Calculated properties

| formula | case | method | remark | result |
|---|---|---|---|---|
| Si(100) 2×1 with both atoms of every dimer bearing one H | etch step (*Si)SiF3 + HCl(g) → *SiH + SiClF3(g) (HCl breaking the last Si-Si back bond; once the site has reacted with 2 HF), 1.18 nm² surface cell | transition-state theory on ωB97M-V//r2SCAN+rVV10 | r2SCAN+rVV10 missed its lab check on barriers; a lower path may exist; other bonds change too | log10 of the rate of crossing the barrier in s⁻¹ (from the gas at 1 Torr, per free site, 25 °C) -28.6; log10 of the rate of crossing the barrier in s⁻¹ (from the gas at 1 Torr, per free site, 250 °C) -15.2; log10 of the rate of crossing the barrier in s⁻¹ (from the gas at 1 Torr, per free site, 600 °C) -8.0; log10 of the rate constant of crossing the barrier in s⁻¹ (from the adsorbed state, 25 °C) -22.3; log10 of the rate constant of crossing the barrier in s⁻¹ (from the adsorbed state, 250 °C) -7.9 |
| gaseous InCl(NH2) | name: amidochloroindium | ωB97X-D3(BJ) | - | Hirshfeld charge on the In atom 0.49 e; Hirshfeld charge on the Cl atom -0.30 e; Hirshfeld charge on the amido ligand -0.19 e; Hirshfeld spin population on the In atom 0.69; Hirshfeld spin population on the Cl atom 0.12; Hirshfeld spin population on the amido ligand 0.19 |
| transition state 2 of the aqueous-phase Ga(OH)2(H2O)-SbH2 + HF reaction (Ga–Sb scission, cluster model of GaSb) | 3 further explicit waters, etchant at 1 mol/L, a path on which the metal first binds the new group; at this point: Ga-Sb breaks | ωB97M-V/SMD//B3LYP-D4 | - | Ga-Sb Wiberg bond order (bond to the leaving group) 0.17; intrinsic atomic orbital charge on the central Ga 1.41 e; intrinsic atomic orbital charge on the leaving Sb -0.45 e |
| non-crystalline InGaZnO4 formed by cooling at 270 kelvin per picosecond | Ga atom (bonded to 4 O; 2.73 Å from the defect) at an O vacancy (charge +2; the missing O was bonded to 1 In, 1 Ga and 2 Zn; nearest metals Zn at 1.6 Å, In at 2.3 Å, Zn at 2.3 Å, Ga at 2.7 Å and In at 3.4 Å) | LAK on r2SCAN geometries | such values missed their lab check; a learned potential made the glass | quadrupole coupling C_Q of ⁷¹Ga -21.2 MHz |
| the Pt vacancy on Al/Pt-terminated fluorite PtAl2(110) | ideal cut | r²SCAN | not checked against measurements; this ideal face wouldn't be stable in equilibrium | effective formation energy (against the bulk, stoichiometric crystal at 300 °C) 0.99 eV |
| Ba-doped polar orthorhombic Hf0.25Zr0.75O2 (Pca2₁) with Ba on 6.25% of cation sites and charge-compensating vacancies on 3.12% of O sites | no applied stress, one SQS realization with cell contents Zr23Hf7Ba2O62 | HSE06 | - | mean static permittivity (at fixed strain) 25.4; static permittivity along the long axis a (at fixed strain) 23.2; static permittivity along b (at fixed strain) 25.0; static permittivity along the polar axis c (at fixed strain) 28.0 |
| the reaction SiFN(CH3)2* → SiN(CH3)2* + F* on Si-terminated hexagonal MoSi2(10-11) | - | RPBE//rev-vdW-DF2 | - | activation barrier from the adsorbed reactant 0.65 eV |
| A-type lanthanum oxide | yttrium substitutional on lanthanum (Y_La), total magnetic moment 0 μB for q = 0 and 1 μB for q = -1 | DD-r2SCAN | the host also self-traps holes; such values missed their lab check | emission width at 0 K (hole capture at charge -1) 0.48 eV |